| Compound | System | Theory | Remark | Result |
|---|---|---|---|---|
| free-standing (100) slab of antipolar orthorhombic (Pbca) Hf$_{0.5}$Zr$_{0.5}$O$_{2}$ with 6 cation layers | Miller indices referred to a 10.0 × 5.2 × 5.1 Å cell, alternating Hf and Zr planes, 1 O each replaced by 2 F per surface per 27 Å² cell | r2SCAN+rVV10 | not checked against measurements; the k-mesh can miss a band edge | IP (average of both sides) 8.96 eV; electron affinity averaged over both surfaces 4.34 eV; computed band gap (counting any surface states) 4.6 eV |
| isolated slab with 8 metal-atom layers built from bulk P21/c ZrO$_{2}$ in the (001) orientation | H$_{2}$O uptake: 2 per 27 Å² per face | one-shot HSE06 on r2SCAN+rVV10 orbitals and geometries | not checked against measurements; sensitive to the arrangement of H; the k-mesh can miss a band edge | IP (average of both sides) 7.17 eV; electron affinity averaged over both surfaces 1.81 eV; computed band gap (counting any surface states) 5.4 eV |
| a free-standing (100) film of 6 cation layers cut from antipolar orthorhombic (Pbca) HfO2 | indexed on a 10.0 × 5.2 × 5.0 Å cell, at -1.5% biaxial strain, bare | one-shot HSE06 on r2SCAN+rVV10 orbitals and geometries | not checked against measurements; the k-mesh can miss a band edge | ionisation potential referenced to the higher of the two faces' vacuum levels 8.35 eV; ionisation energy I measured to the lower of the slab's two vacuum levels 8.01 eV; electron affinity (EA) at the higher-vacuum-level face 2.99 eV; electron affinity of the surface with the lower vacuum level 2.65 eV; computed band gap (counting any surface states) 5.4 eV |